Computed values

K13Cu15Te14 (P1) was studied in HSE06+D3, where its calculated VBM–CBM gap equals 1.8 eV.

Within r²SCAN, Gd6WO12 (R-3) is found to have a density of 8.18 g/cm^3, an E_compound − E_competing phases of -19 meV/atom and a cohesive energy of 7.00 eV/atom.

Within HSE, Sc2IrO5 (Cm) is found to have a net magnetization of 0.0 μB per atom.

Within r²SCAN, HgMnS2 (C2/m) is found to have an elastic shear modulus of 16 GPa and an elastic modulus (E) of 42 GPa.

CuZnCoFeS4 (P2) was studied in r²SCAN+rVV10, where its density equals 4.26 g/cm^3, its E_compound − E_competing phases equals 9 meV/atom and its cohesive energy equals 4.13 eV/atom.

Within r²SCAN+rVV10, ordered ZnTe0.5Se0.5 (R3m) is found to have a volume of 25 Å³/atom.

Within r²SCAN, Ba2V2Se5 (Pbam) is found to have a maximum magnetic moment on an individual atom of 1.59 μB and a μ_0M_s of 0.00 T.

La2ScGa6 (P-6m2) was studied in r²SCAN, where its density equals 6.22 g/cm^3, its E_compound − E_competing phases equals 15 meV/atom, its cohesive energy equals 3.95 eV/atom and its N(E_F) equals 0.58 per eV per atom.

Ag3Al (I4/mmm) (no spin) was studied in r²SCAN, where its heat of formation equals 0.0 eV/atom.

Within r²SCAN, Sr3WCr2MnCu2 (P-3m1) is found to have a volume of 26 Å³/atom.

TiMo2In (P4mm) was studied in r²SCAN, where its heat of formation equals -0.1 eV/atom.

Ti5V2MnC8 (I4/mmm) was studied in r²SCAN (remark: the magnetic order is undecided), where its maximum magnetic moment on an individual atom equals 2.35 μB, its μ_0M_s equals 0.17 T and its magnitude of the spin polarization at the Fermi level equals 20 %.

Within r²SCAN, MoGe3P5 (P63/mmc) is found to have a calculated VBM–CBM gap of 0.2 eV.

Within r²SCAN, Cu4ZnO3 (P2/m) is found to have a density of 6.81 g/cm^3, a cohesive energy of 3.93 eV/atom and a N(E_F) of 0.146 per eV per atom.

YAuRu2O6 (P4/nbm) was studied in r²SCAN, where its heat of formation equals -1.4 eV/atom.

Within r²SCAN, the Ba3(BO3)2(0001) surface (R-3c) is found to have an E_vac − E_VBM of 3.9 eV.